reaction 2 Al(CH3)3(g) + 5 MoO2Br2(g) → Mo(s) + 4 MoOBr2(g) + 2 AlBr(g) + 6 CO(g) + 9 H2(g) | r2SCAN+rVV10//rev-vdW-DF2 (remark: this method missed its lab check, putting depositions too far uphill) | electronic reaction energy ΔE_r: 21.04 eV | Gibbs free energy of reaction at 200 °C and 1 bar partial pressure of each gas: 10.15 eV | Gibbs free energy of reaction at 300 °C and 1 bar partial pressure of each gas: 8.27 eV | Gibbs free energy of reaction at 400 °C and 1 bar partial pressure of each gas: 6.38 eV